compound  symmetry  system  method  remark  result
RbKAu2SeS  Amm2  +0.5% biaxial strain in the (001) plane  r2SCAN  without LO-TO splitting  highest zone-center phonon 320 cm-1
Sc2RuFe intermetallic  P4/mmm  -  HSE06  doubtful  volume 17.2 Å³/atom
Mn2Fe2Ni intermetallic  I4mm  uniaxial strain ∥ [001]: -0.5%  PBEsol  doubtful  magnetic moment 0.86 μB/atom
MnIrPtAu intermetallic  Pmmm  -  HSEsol  -  magnetic moment 0.00 μB/atom